HSE06, as a correction to r2SCAN+rVV10 run on Bi2O8Se2 (01-1) [P-1, #2] finished: IP (HSE06) = 7.35 eV, HSE06 electron affinity of the most stable surface = 3.20 eV